{"compound": "K4SiSe4", "space_group": "No. 137", "method": "r2SCAN+rVV10", "electron density of states mass [m_e]": 0.36, "effective density of conduction states at 300 K [per cm³]": 5.5e+18, "distance to the next conduction band [eV]": 0.20, "hole mass [m_e]": 5.4, "hole density of states mass [m_e]": 5.3, "effective density of valence states at 300 K [per cm³]": 3e+20}
{"compound": "In4Ti2Hf3", "space_group": "No. 12", "method": "r²SCAN", "calculated band gap with spin-orbit coupling [eV]": 0.00}
{"compound": "spodiosite-type CrCa2O4Cl", "method": "r2SCAN+U", "mean Bader charge (Ca) [e]": 1.64, "mean Bader charge (Cr) [e]": 2.08, "mean Bader charge (Cl) [e]": -0.81, "mean Bader charge (O) [e]": -1.13}
{"compound": "Sn3Cu2La3", "space_group": "No. 63", "method": "r²SCAN", "plasma frequency [eV]": 1.85, "rms Fermi velocity [×10⁵ m/s]": 2.71, "resistivity times mean free path [×10⁻¹⁶ Ω m²]": 43.2, "lowest plasma frequency [eV]": 1.55, "highest plasma frequency [eV]": 2.06, "resistivity times mean free path along best axis [×10⁻¹⁶ Ω m²]": 34.3}
{"compound": "Ni2Zr3Si3", "space_group": "No. 63", "method": "HSE06", "calculated band gap [eV]": 0.0}
{"compound": "GaZn3Cu6", "space_group": "No. 11", "method": "r²SCAN", "mean Bader charge (Cu) [e]": -0.12, "mean Bader charge (Zn) [e]": 0.17, "mean Bader charge (Ga) [e]": 0.19}
{"compound": "C15 Bi2Cs", "method": "r2SCAN+rVV10", "bulk modulus [GPa]": 33}
{"compound": "AlKRb2H6", "space_group": "No. 225", "method": "HSE06", "calculated band gap [eV]": 4.0}
{"compound": "PtIrMoNb", "space_group": "No. 47", "method": "r²SCAN", "interband ε2 (3 eV)": 27, "interband ε2 (5 eV)": 13}
{"compound": "GeTaS2", "space_group": "No. 194", "method": "r²SCAN", "field gradient Vzz (Ge) [×10²¹ V/m²]": 7.07, "field gradient's asymmetry (Ge)": 0.00, "quadrupole coupling size (Ge) [MHz]": 33.5, "highest NQR line (Ge) [MHz]": 5.58, "field gradient Vzz (Ta) [×10²¹ V/m²]": -9.99, "field gradient's asymmetry (Ta)": 0.00}
{"compound": "Si", "space_group": "No. 11", "expt.": "Si (phase not stated): hole mass 0.16 m_e (lowest hole mass)", "method": "r²SCAN", "hole mass (along a) [m_e]": 0.18, "hole mass (along b) [m_e]": 0.52, "hole mass (normal to the ab plane) [m_e]": 8.1}
{"compound": "AuRhHf", "space_group": "No. 107", "method": "r²SCAN", "formation energy [eV/atom]": -0.7}